First-principles data

monoclinic hafnium oxide, In dopant on a Hf site adjacent to a N dopant on an O site, in its lowest form at each charge
functional: r2SCAN
remark: not checked against measurements
relaxation volume (charge +1, Fermi level at the valence band top): 5.5 Å³
relaxation volume (charge +1, Fermi level at the conduction band bottom): 6.4 Å³

alpha-alumina, La dopant on an Al site adjacent to a La dopant on an Al site, in its lowest form at each charge
functional: HSE06
remark: not checked against measurements
relaxation volume (charge +1, Fermi level at the valence band top): 35.1 Å³
relaxation volume (charge +1, Fermi level at the conduction band bottom): 43.3 Å³

β-silicon carbide, interstitial S atom, in the lowest form on its migration path
functional: PBEsol
remark: not checked against measurements
relaxation volume (charge +2, Fermi level at the valence band top): 20.4 Å³
relaxation volume (charge +2, Fermi level at the conduction band bottom): 19.1 Å³

wurtzite GaN [P63mc], Fe on Ga's site next to Sn on Ga's site, in its lowest form at each charge
functional: DD-r2SCAN
remark: not checked against measurements
relaxation volume (charge 0): 9.1 Å³
slope of the formation energy with tensile biaxial strain in the (001) plane (charge 0): -204 meV/%
slope of the formation energy with tensile strain under uniaxial stress along [100] (charge 0, minimum over orientations): -77 meV/%
slope of the formation energy with tensile strain under uniaxial stress along [100] (charge 0, maximum over orientations): -64 meV/%